When CdNi2Tb2 (space group P4/mbm, #127) is calculated with DFT (r2SCAN), the density is 9.23 g/cm^3, the ΔE vs. competing phases is 21 meV per atom and the density of states at the Fermi level is 0.67 per eV per atom.
When TiInSBr5 (space group P2/m, #10) is calculated with r2SCAN+rVV10, the density is 4.27 g/cm^3, the ΔE vs. competing phases is 21 meV per atom and the atomization energy per atom is 3.44 eV atom⁻¹.
We ran DFT (LDA) on Ti2Nb3Ge3 (space group P3) and found that its density is 7.73 g/cm^3 and its density of states at the Fermi level is 0.79 per eV per atom.
When sodium hexafluoroniobate (space group R-3, #148) is calculated with DFT (r2SCAN), the density is 2.83 g/cm^3, the ΔE vs. competing phases is -48 meV per atom and the atomization energy per atom is 4.96 eV atom⁻¹.
We ran DFT (r2SCAN) on Pt2Ba2H (space group Pmmn, #59) and found that its density is 8.24 g/cm^3, its ΔE vs. competing phases is 155 meV per atom, its atomization energy per atom is 4.22 eV atom⁻¹ and its density of states at the Fermi level is 0.30 per eV per atom.
We ran DFT (r2SCAN) on Ba3InB3O9 (space group R-3, #148) and found that its density is 5.27 g/cm^3, its ΔE vs. competing phases is -35 meV per atom and its atomization energy per atom is 6.12 eV atom⁻¹.
When PdRaP (space group P213, #198) is calculated with DFT (PBEsol), the density is 8.33 g/cm^3 and the density of states at the Fermi level is 0.34 per eV per atom.
When AlRbSi (space group P4/nmm, #129) is calculated with DFT (PBE), the density is 2.72 g/cm^3, the ΔE vs. competing phases is -28 meV per atom, the atomization energy per atom is 2.98 eV atom⁻¹ and the density of states at the Fermi level is 0.16 per eV per atom.
When PtGeS (space group Pca21) (no spin) is calculated with r2SCAN+rVV10, the density is 9.79 g/cm^3 and the atomization energy per atom is 5.11 eV atom⁻¹.
We ran DFT (r2SCAN) on TlHfF7 (space group P42nm) and found that its density is 6.32 g/cm^3, its ΔE vs. competing phases is 33 meV per atom and its atomization energy per atom is 4.74 eV atom⁻¹.
We ran DFT (r2SCAN) on TbCo2P2 (space group I4/mmm) and found that its density is 8.18 g/cm^3 and its density of states at the Fermi level is 0.40 per eV per atom.
When lithium fluoride is calculated with DFT (r2SCAN), the density is 2.71 g/cm^3 and the atomization energy per atom is 4.39 eV atom⁻¹. When LiF (Fm-3m) is measured, the density is 2.64 g/cm³ (cubic, 298 K) and the cohesive energy is 4.42 eV per atom (NaCl type).
We ran r2SCAN+rVV10 on AlGe14VO32 (space group Cmmm, #65) and found that its density is 6.01 g/cm^3, its ΔE vs. competing phases is 9 meV per atom and its atomization energy per atom is 5.28 eV atom⁻¹.
We ran DFT (PBE) on orthorhombic tungsten phosphide and found that its density is 12.13 g/cm^3, its ΔE vs. competing phases is 29 meV per atom, its atomization energy per atom is 6.32 eV atom⁻¹ and its density of states at the Fermi level is 0.41 per eV per atom. In the lab, WP (Pnma) shows a density of 12.3 g/cm³ (MnP-type).
When Rh4Gd3As4 (space group Pmmm, #47) is calculated with DFT (r2SCAN), the density is 9.44 g/cm^3, the ΔE vs. competing phases is 44 meV per atom, the atomization energy per atom is 5.23 eV atom⁻¹ and the density of states at the Fermi level is 0.27 per eV per atom.
We ran optB86b-vdW on GaSbO4 (space group Cmmm) and found that its density is 6.40 g/cm^3 and its ΔE vs. competing phases is -90 meV per atom. Experiment gives GaSbO4 (rutile, P42/mnm) a density of 6.54 g/cm³.
We ran DFT (r2SCAN) on SnCa2Se4 (space group Fd-3m, #227) and found that its density is 4.22 g/cm^3, its ΔE vs. competing phases is 114 meV per atom and its atomization energy per atom is 3.90 eV atom⁻¹.
When Te2SO7 (space group Pmn21, #31) is calculated with r2SCAN+D4, the density is 4.61 g/cm^3 and the ΔE vs. competing phases is -47 meV per atom. In the lab, it shows a density of 4.61 g/cm³ (calculated from X-ray cell).
When TbNi4Ga (space group F-43m) is calculated with DFT (r2SCAN), the density is 9.55 g/cm^3, the ΔE vs. competing phases is 97 meV per atom and the density of states at the Fermi level is 0.70 per eV per atom.
We ran DFT (r2SCAN) on NiPrH3 (space group Cmcm, #63) and found that its density is 6.31 g/cm^3, its ΔE vs. competing phases is 38 meV per atom and its density of states at the Fermi level is 0.15 per eV per atom.
We ran r2SCAN+rVV10 on VAgK2Se4 (space group Fddd, #70) and found that its density is 4.10 g/cm^3, its ΔE vs. competing phases is -21 meV per atom and its atomization energy per atom is 3.58 eV atom⁻¹.
We ran DFT (r2SCAN) on Ta2CAs (space group P63/mmc, #194) and found that its density is 13.12 g/cm^3, its ΔE vs. competing phases is -1 meV per atom, its atomization energy per atom is 7.27 eV atom⁻¹ and its density of states at the Fermi level is 0.29 per eV per atom.
When CaCs2Te2 (space group P-3m1, #164) is calculated with r2SCAN+rVV10, the density is 4.27 g/cm^3, the ΔE vs. competing phases is 211 meV per atom and the atomization energy per atom is 3.08 eV atom⁻¹.
We ran r2SCAN+rVV10 on Ga2SbP (space group I-42d, #122) and found that its density is 5.08 g/cm^3, its ΔE vs. competing phases is 34 meV per atom and its atomization energy per atom is 3.43 eV atom⁻¹.
We ran DFT (r2SCAN) on zinc thioaluminate (space group P1, #1) and found that its density is 2.81 g/cm^3, its ΔE vs. competing phases is 58 meV per atom and its atomization energy per atom is 4.07 eV atom⁻¹. Measurements on ZnAl2S4 (wurtzite, P63mc) find a density of 2.65 g/cm³ (direct experimental density, not x-ray).
When iron pyrite (FeS2) is calculated with r2SCAN+rVV10, the density is 5.10 g/cm^3, the ΔE vs. competing phases is 7 meV per atom and the atomization energy per atom is 4.26 eV atom⁻¹. Experiment gives it a density of 5 g/cm³ (pyrite, specific gravity) and a cohesive energy of 1152.1 kJ/mol (standard enthalpy of atomisation at 298 K).
When Bi2NiEr2 (space group P-4m2, #115) is calculated with DFT (LDA), the density is 11.23 g/cm^3 and the density of states at the Fermi level is 0.15 per eV per atom.
When CaThSi3 (space group Cmmm) is calculated with r2SCAN+rVV10, the density is 5.12 g/cm^3, the ΔE vs. competing phases is 143 meV per atom, the atomization energy per atom is 5.10 eV atom⁻¹ and the density of states at the Fermi level is 0.47 per eV per atom.
We ran r2SCAN+rVV10 on SbO5As (space group P212121, #19) and found that its density is 4.69 g/cm^3, its ΔE vs. competing phases is -55 meV per atom and its atomization energy per atom is 4.30 eV atom⁻¹.
When Ga3Hf2Sb (space group Cmcm, #63) is calculated with DFT (r2SCAN), the density is 9.99 g/cm^3, the ΔE vs. competing phases is 31 meV per atom, the atomization energy per atom is 4.44 eV atom⁻¹ and the density of states at the Fermi level is 0.30 per eV per atom.
When RhOF (space group Pmn21) is calculated with DFT (r2SCAN), the density is 6.86 g/cm^3, the ΔE vs. competing phases is 14 meV per atom and the atomization energy per atom is 4.34 eV atom⁻¹.
We ran DFT (r2SCAN) on Ca4SrO5 (space group I4/m, #87) and found that its density is 3.76 g/cm^3 and its atomization energy per atom is 5.58 eV atom⁻¹.